Q: What does rev-vdW-DF2 give for rhombohedral Sn2Si7C(11-20) surface (R3m, no. 160) (7.7 Å thick)?
A: The density of states within about 0.2 eV of the Fermi energy is 0.337 states/eV per atom.

Task: estimate the DFT-HSE06 result for tetragonal Al4GaPt(110) surface (I41/amd, no. 141) (6.3 Å thick).
Answer: density of states within about 0.2 eV of the Fermi energy 0.322 states/eV per atom

Task: estimate the DFT-r2SCAN result for TiCo2Al (Imm2).
Answer: density of states within about 0.2 eV of the Fermi energy 0.624 states/eV per atom and mean magnitude of the group velocity on the Fermi surface 2.855 10⁵ m/s

Q: What does DFT-r2SCAN give for tetragonal InNbHf (I4mm, no. 107)?
A: The density of states within about 0.2 eV of the Fermi energy is 1.012 states/eV per atom and the mean magnitude of the group velocity on the Fermi surface is 2.434 10⁵ m/s.